surface reaction SiH<sub>2</sub>Cl<sub>2</sub>* → SiH<sub>2</sub>Cl* + Cl* on the Ni-terminated δ-Ni<sub>2</sub>Si(100) surface (axes b < a < c) / harmonic transition-state theory on r2SCAN+rVV10//rev-vdW-DF2 (remark: the same calculation in rev-vdW-DF2 missed its lab check on barriers; it probably has a faster way to split) / log10(k<sub>f</sub>/s⁻¹) at 200 °C: 5.9 / log10(k<sub>f</sub>/s⁻¹) at 300 °C: 7.1 / log10(k<sub>f</sub>/s⁻¹) at 400 °C: 8.0 / log₁₀(k_−1/s⁻¹), reverse step, per site with θ = 1 for each reacting adsorbate, T = 300 °C: 1.7 / log10 of the probability of reaction per surface impingement from the gas at 300 °C: 0.0
surface decomposition of SiH<sub>2</sub>I<sub>2</sub>* to SiH<sub>2</sub>I* + I* on the Si termination of tetragonal-phase MoSi<sub>2</sub>(112) / harmonic transition-state theory on optB88-vdW//rev-vdW-DF2 (remark: the same calculation in rev-vdW-DF2 missed its lab check on barriers) / log10(k<sub>f</sub>/s⁻¹) at 200 °C: 10.1 / log10(k<sub>f</sub>/s⁻¹) at 300 °C: 10.5 / log10(k<sub>f</sub>/s⁻¹) at 400 °C: 10.7 / log₁₀(k_−1/s⁻¹), reverse step, per site with θ = 1 for each reacting adsorbate, T = 300 °C: -1.5 / log10 of the probability of reaction per surface impingement from the gas at 300 °C: -0.6
breaking of the Br–Si bond of surface-bound SiBr, giving Br* and Si*, on Mo(110) predosed to 14.3 Si per nm², 1.12 nm² cell / harmonic transition-state theory on RPBE//rev-vdW-DF2 (remark: the surface itself rearranges; a lower path, on which other bonds change too, may exist) / log10(k<sub>f</sub>/s⁻¹) at 200 °C: 2.7 / log10(k<sub>f</sub>/s⁻¹) at 300 °C: 4.5 / log10(k<sub>f</sub>/s⁻¹) at 400 °C: 5.7
conversion of the ring species cyclo[C(O)CCHCH<sub>2</sub>CCHCHCH<sub>2</sub>]* to cyclo[C(O)CCHCHCCHCHCH<sub>2</sub>]* with release of H* onto Rh(211) / harmonic transition-state theory on RPBE//rev-vdW-DF2 / log10(k<sub>f</sub>/s⁻¹) at 200 °C: 6.0 / log10(k<sub>f</sub>/s⁻¹) at 300 °C: 7.2 / log10(k<sub>f</sub>/s⁻¹) at 400 °C: 8.0 / log₁₀(k_−1/s⁻¹), reverse step, per site with θ = 1 for each reacting adsorbate, T = 300 °C: 4.2